First-principles data

BaNi₄InO₇ in F-43m, parallel spin alignment by optPBE-vdW => near-Fermi-level density of states (DOS, window half-width ≈ 0.4 eV) 0.685 states/eV per atom, near-E_F spin polarization -72.47 %, maximum local spin moment 1.600 μB
TaW3S4Se4 in Imm2 by rVV10 => near-Fermi-level density of states (DOS, window half-width ≈ 0.4 eV) 0.308 states/eV per atom